H-passivated Si(100)-(2×1), each dimer atom bonded to one H, reaction Si-H* + MoO2Cl2 → Si-MoO2Cl* + HCl (ligand exchange on a hydrogen-ended surface), cell cross-section 1.18 nm² parallel to the surface by transition-state theory on r2SCAN+rVV10 (remark: not checked against measurements) => log₁₀ of the rate of crossing the barrier from the gas, per free site, in s⁻¹, at p = 1 Torr and T = 100 °C -10.7, log₁₀ of the rate of crossing the barrier from the gas, per free site, in s⁻¹, at p = 1 Torr and T = 200 °C -8.2, log₁₀ of the rate of crossing the barrier from the gas, per free site, in s⁻¹, at p = 1 Torr and T = 300 °C -6.5, log₁₀ of the rate of crossing the barrier from the gas, per free site, in s⁻¹, at p = 1 Torr and T = 400 °C -5.3, log₁₀ of the first-order rate constant for reaction from the adsorbed state, in s⁻¹, at 100 °C -4.0, log₁₀ of the first-order rate constant for reaction from the adsorbed state, in s⁻¹, at 200 °C -0.5
α-Al2O3 (space group R-3c), Na on Al's site, in its lowest form at each charge by HSE06 (remark: the supercell may bias an open shell's anisotropy; not checked against measurements) => change in formation energy per unit tensile biaxial strain in the (001) plane for charge state -1 with the Fermi level at the valence band maximum -316 meV/%, dE_f/dε for uniaxial stress ∥ [100] (ε > 0 in tension, q = -1, EF = E_VBM, min. over orientations) -142 meV/%, maximum strain derivative of the defect formation energy over orientations, uniaxial tension along [100], charge state -1, Fermi level at the VBM -89 meV/%
amorphous InGaZnO4, O atom (bonded to 1 In, 1 Ga and 1 Zn; to 1 In, 1 Ga and 2 Zn without the defect; 1.64 Å from the defect) at interstitial H (charge +1; as a hydroxyl; nearest metals Zn at 2.3 Å, Zn at 2.4 Å, Zn at 2.5 Å, In at 2.5 Å and In at 2.7 Å) by LAK on r2SCAN geometries (remark: such values missed their lab check; a learned potential made the glass) => ¹⁷O quadrupolar coupling constant C_Q 2.24 MHz
clean Cu(111) surface, C atom (bonded to 3 H and C; 3.4 Å above the adsorbate-free surface's top heavy atom; one of 2 alike) of intact adsorbed AlEt3, adsorbed at an areal density of 1.14/nm² by RPBE ΔSCF on r2SCAN+rVV10 geometries (remark: not checked against measurements) => core-level C 1s binding-energy shift (relative to C bonded to 3 H and C in gaseous AlEt3, after adding the adsorbate-free surface's work function) -1.50 eV
gaseous WCl(NH2)⁻, quartet, anion of: amidochlorotungsten by ωB97X-D3(BJ) => interatomic distance d(W-Cl) 2.383 Å, interatomic distance d(W-N) 1.974 Å, ∠Cl–W–N 180 degrees
t-Hf₀.₅Zr₀.₅O₂:Dy (P42/nmc) with 6.25% Dy on the cation sublattice and 1.56% charge-compensating V_O on the O sublattice, zero external stress, random alloy modelled by one Hf₁₅Zr₁₅Dy₂O₆₃ SQS by HSE06 on r2SCAN+rVV10 geometries (remark: the same calculation in r2SCAN+rVV10 missed its lab check) => energy relative to the polar o-phase (Pca2_1) 22.2 meV per formula unit
β-Si3N4 (space group P63/m), C on N's site next to interstitial H, in its lowest form at each charge by DD-r2SCAN (remark: the pair may not be bound; not checked against measurements) => lowest principal elastic dipole moment at charge +2 and EF = Ev (positive sign: defect expands the lattice) -10.3 eV, middle of the three eigenvalues of the elastic dipole P, charge state q = +2, Fermi level pinned at the VBM, P > 0 for expansion 14.6 eV, most positive principal value of the elastic dipole tensor for charge state +2, Fermi level pinned at the VBM (positive for an expansive defect) 14.6 eV
a-SiO₂ (4.1 OH/nm²), C atom (in C12H33HfN4; bonded to 3 H and N; C-N 1.48 Å) of reacted Hf(NEtMe)4 (turned into C12H33HfN4 (with H from the slab, on O)), adsorbed at an areal density of 0.69/nm² by HSE06 ΔSCF on r2SCAN+rVV10 geometries (remark: not checked against measurements; one small patch, and a learned potential made the glass; the surface is metastable, as it has a lower form; other products may be lower) => ΔBE(C 1s) relative to C bonded to 3 H and 1 N in Hf(NEtMe)4(g) -0.07 eV